Computed values

1. Ti₂SiN (space group P6₃/mmc, No. 194): r2SCAN meta-GGA shear elastic modulus 123 GPa, Young's modulus E 305 GPa
2. Mg₃Zr₄NbN₈ (space group R3̄m, No. 166): r2SCAN meta-GGA minimum plasma frequency over polarization directions 3.79 eV, principal plasma energy ratio ħω_p,mid/ħω_p,max 1, solar absorptance of a flat surface 55 %, daylight transmittance at a film thickness of 200 nm 4 %, localized surface plasmon resonance quality factor −ε_1/ε_2 at 555 nm 0.00, reflectance at 555 nm 11 %
3. MgAl₃SiP₅ (space group P2₁, No. 4): DD-r2SCANH bandgap difference (lowest direct − fundamental, DD-r2SCANH) 0.00 eV
4. V₂SiO₄ (space group Fd3̄m, No. 227), temperature: 300, grain: 20: r2SCAN+U relative weight of four-phonon processes in the scattering of heat-conducting phonons at 300 K (r2SCAN+U Boltzmann transport) 8.4 %, phonon mean free path at 50% cumulative lattice thermal conductivity at 300 K (BTE, r2SCAN+U) 93.7 nm